First-principles data

- As3 Ge1 Te3 Y8 in R-3m, neutral interstitial C (C_{i}), 30-atom cell: HSE06 density of states within about 0.4 eV of the Fermi energy 0.265 states/eV per atom
- Ag1 Au2 Ba8 P1 in P2/m, neutral Au vacancy (V_{Au}), 24-atom cell, from the pure elements: MACE-MPA-0 (machine-learned potential) E_f 1.6 eV
- Hf1 N2 O1 Zr1 (100) in I4mm, 6.0 Å film: HSE06 calculated E_g 3.5 eV
- Ni1 Pt1 Sc1 Sn1 (110) in F-43m, 4.5 Å film: SOGGA vacuum work function 3.9 eV
- Co2 O3 Sr1 in Cmmm: r²SCAN+rVV10 net magnetization 0.4 Bohr magnetons per atom
- Mo4Cr5 in I4/mmm, (110) surface, 12.6 Å film: MS1 (remark: doubtful: it includes the strain energy of another functional's geometry) surface formation energy 2.9 J m⁻²
- Br5 In1 K4 in I4/m, S substitutional on Br (S_{Br}) (next to 2 In and 4 K), 1 in 20: HSE06 calculated widest band gap in the vicinity of the Fermi level 2.279 eV, calculated E_LUMO − E_HOMO 0.783 eV, total magnetization of the cell 1 μ_B, maximum site-projected spin moment 0.242 μ_B
- pseudobrookite-type MgTi2O5, Si substitutional on O (Si_{O}) (next to 2 Mg and 2 Ti), 1 in 30: optB88-vdW (remark: doubtful: it includes the strain energy of another functional's geometry) substitution energy 10.7 eV
- Fe7Pt in Im-3m: r²SCAN length of lattice vector a 5.822 angstrom
- Ge1 Pt9 Ti2 in P4/mmm, neutral interstitial O (O_{i}), 24-atom cell, from the pure elements: r²SCAN E_f 4.3 eV
- Pb2 Se3 Sn2 Te1 in Cm: rev-vdW-DF2 (remark: doubtful: the cell and its end members may not have kept one structure) ΔH_mix relative to PbSnSe2 (P21/m) and PbSnTe2 (P21/m) 27.87 meV/atom
- La6As2SeS3 in C2/m, neutral S interstitial, 36-atom cell: PBEsol density of states within about 0.4 eV of the Fermi energy 0.396 states/eV per atom
- Au1 In2 Pd5 in I4/mmm, neutral Pd vacancy (V_{Pd}) (next to 2 Au, 4 In and 6 Pd), 32-atom cell: PBEsol density of states within about 0.4 eV of the Fermi energy 0.497 states/eV per atom
- C3 Hf2 V1 in I4/mmm: PBEsol density of states within about 0.2 eV of the Fermi energy 0.378 states/eV per atom
- La1 Ni4 Sn2 Y1 (11-20) in P-6m2, 8.7 Å film: r²SCAN calculated E_g 0.0 eV
- rock-salt GaN, Li substitutional on Ga (Li_{Ga}), 1 in 27: HSE06 calculated widest band gap in the vicinity of the Fermi level 2.172 eV, calculated E_LUMO − E_HOMO 0.000 eV; vs measured: undoped GaN (adamantine): band gap 3.4 eV (300 K)